Calculations on Sc<sub>2</sub>TaNbO<sub>8</sub> (Cm) with GGA-PBE yield a ΔH<sub>f</sub> of -3.04 eV per atom. Calculations on ZrSn<sub>3</sub>Se<sub>3</sub>S<sub>5</sub> (P1) with r2SCAN meta-GGA yield a computed E<sub>g</sub> of 0.75 eV. Calculations on the point defect C<sub>N</sub> in Li<sub>5</sub>NCl<sub>2</sub> (R-3m) (1 in 4) with SCAN yield a cell spin magnetic moment of 1 Bohr magnetons and a largest atomic spin magnetic moment of 0.359 Bohr magnetons. With BLYP, we obtain for the point defect Hg<sub>Al</sub> in In<sub>2</sub>AlGaAs<sub>3</sub>Sb (Pm) (1 in 4) (remark: doubtful: it includes the strain energy of another functional's geometry) a substitution energy E<sub>sub</sub> of 1.52 eV. Calculations on a hafnium zirconate(010) slab (P2<sub>1</sub>/m) (3.6 Å film) with GGA-PBE (remark: doubtful: it includes the strain energy of another functional's geometry) yield a specific surface energy of 0.90 J m-2. With GGA-PBE, we obtain for the point defect I<sub>Te</sub> in rocksalt strontium monotelluride (1 in 16) an a of 6.710 Å, a ⟨d<sub>NN</sub>⟩ (dopant site, 6-fold coordination) of 3.467 Å and a relative change in volume per atom of -0.346 %. With DFT-LDA, we obtain for a L12 NdPt<sub>3</sub>(111) slab (4.7 Å film) a largest atomic spin magnetic moment of 3.097 Bohr magnetons. Calculations on HfPt<sub>2</sub>SeS<sub>4</sub>Te (Cm) with optB88-vdW yield a ΔH<sub>f</sub> of -0.82 eV per atom.